{"compound": "SiH3Cl on clean C54-TiSi2(001)", "system": "coverage 0.64 per nm², intact", "method": "RPBE", "remark": "the thin slab distorts; the surface is metastable, as it has a lower form; at best metastable, as a reacted form is lower in r2SCAN+rVV10", "shortest bond from adsorbate Si to surface Ti [Å]": 2.63}
{"compound": "Si (silicon)", "system": "substitutional Ag impurity, charge -1, spin 1, about C3v symmetry", "method": "PBEsol on HSE06 geometries", "remark": "the ground state is unsure", "net spin on all the Ag atoms [electrons]": 0.28, "net spin on all the Si atoms [electrons]": 1.72}